Calculated properties

1. In₂O₃ (Ia-3) doped with hafnium to 4.8×10²⁰ cm⁻³ (1.56% of the indium sites), periodically repeated neutral dopants, site with 6 O neighbors and point symmetry 2, r2SCAN lattice constants of the pristine host, no SOC: r²SCAN (remark: not checked against measurements; another form is close in energy, and other methods may prefer it) cell volume times rms matrix element of the dopant potential between conduction states separated by 0.54 Å⁻¹ and lying 0.99 eV from the band edge 47 eV Å³
2. heavily vanadium-doped ZnO (P63mc, 2.78% of the zinc replaced, 1.2×10²¹ dopant atoms/cm³), periodic neutral impurities, r2SCAN lattice of the undoped host, spin-orbit coupling neglected: HSE06 on r²SCAN geometries (remark: not checked against measurements) cell volume times rms matrix element of the dopant potential between conduction states separated by 0.60 Å⁻¹ and lying 1.05 eV from the band edge 15 eV Å³
3. Ce_Zn-doped MgZnO₂ (Pmc2_1, 3.12% of Zn sites, 6.6×10^20 cm^-3), ordered alloy supercell, periodic charge-neutral doping, pristine r2SCAN lattice constants, SOC not included: LAK on r²SCAN geometries (remark: not checked against measurements) cell volume times rms matrix element of the dopant potential between conduction states separated by 0.56 Å⁻¹ and lying 0.78 eV from the band edge 72 eV Å³
4. Zn₂SnO₄ (P₄₁₂₂) with Hf replacing 12.5% of the Sn atoms, i.e. 1.5×10²¹ Hf atoms per cm³, periodic neutral impurities, r2SCAN lattice of the undoped host, spin-orbit coupling neglected: r²SCAN (remark: not checked against measurements) cell volume times rms matrix element of the dopant potential between conduction states separated by 0.81 Å⁻¹ and lying 1.69 eV from the band edge 43 eV Å³